Computed values

Calculations on CsAuI2Br2 [P21/c] with r2SCAN+rVV10 shifted to the HSE06 gap yield a refractive index at 589 nm (along c) of 1.91, a refractive index at 589 nm (along b) of 2.66 and a refractive index at 589 nm (perpendicular to the bc plane) of 3.39.